| formula | system | theory | remark | result |
|---|---|---|---|---|
| MoF$_6$⁻ (aq) | S = 1/2 state in an octahedral environment | ωB97M-V/SMD//B3LYP-D4 with no outer waters | - | HOMO energy -9.486 eV; LUMO energy (may be a diffuse state) -1.650 eV; continuum solvation energy -190.7 kJ/mol; dipole moment (about the center of mass) 0.00 D |
| a-InGaZnO$_4$ (cooled at 3 K/ps) with interstitial H | simulation cell of 168 atoms, sample ID 3, Fermi level at the conduction band bottom, energies vs. ½H$_2$ | DFT-r2SCAN | a learned potential made the glass; the activation energy is too high, to judge by measurements | lowest formation energy plus long-range migration barrier (charge +1) 0.10 eV |
| perovskite BaTiO$_3$ supercell of 8 formula units with 1 Ti replaced by Sc and another 1 by Ta | stress-free Cm structure, most stable atomic arrangement found | r2SCAN+rVV10 | not checked against measurements | mean bond length of Sc 2.104 Å; shortest bond of Sc 2.095 Å; effective coordination number of Sc 6; largest displacement of Sc from its ideal site 0.05 Å; largest displacement of O from its ideal site 0.11 Å |
| Be,O-codoped wurtzite Al$_{0.67}$Sc$_{0.33}$N with 2.08% of the cation sites occupied by Be and 2.08% of the anion sites by O | fully relaxed, single Al$_{31}$Sc$_{16}$BeN$_{47}$O SQS | DFT (LDA) | the same calculation in r2SCAN+rVV10 missed its lab check | optical permittivity perpendicular to c 5.32; optical permittivity along c 5.63 |
| gaseous Al(OiPr)3 | name: triisopropoxoaluminium | ωB97M-V without VV10//ωB97X-D3(BJ) | not checked against measurements | mean static electronic polarizability 21.6 Å³ |
| SiH$_2$N(CH$_3$)$_2$(ads) → SiHN(CH$_3$)$_2$(ads) + H(ads) on Si-terminated Mo$_3$Si(110) | - | optB88-vdW//rev-vdW-DF2 | the same calculation in rev-vdW-DF2 missed its lab check; the top lies below the separated reactants or products | activation barrier from the adsorbed reactant 0.32 eV |
| the second intermediate in the aqueous cleavage of the Si-O bond of Si(OH)3-OSiH3 (a cluster model of SiO2) by water (helped by H2SO4) | 3 further explicit waters, etchant at 1 mol/L, its parts already together, associative path; at this point: adduct | ωB97M-V/SMD//B3LYP-D4 | - | Si-O Wiberg bond order (bond to the leaving group) 0.33; intrinsic atomic orbital charge on the central Si 1.89 e; intrinsic atomic orbital charge on the leaving O -0.85 e |
| β-Si$_3$N$_4$(0001) (NH$_2$: 6.0 nm⁻², NH: 6.0 nm⁻²) | band of the symmetric Si-C stretch of CH3 bonded to Si (mixed with the rock of CH3 bonded to Si; 2 modes per cell) at the reacting site after the step N-H* + SiMe3(NMe2) → N-SiMe2(NMe2)* + CH4, cell area 1.5 nm² | r2SCAN+rVV10 | such values missed their lab check in r2SCAN+rVV10; the product may have lower forms | harmonic wavenumber of the band's lowest mode 690 cm-1; harmonic wavenumber of the band's highest mode 702 cm-1 |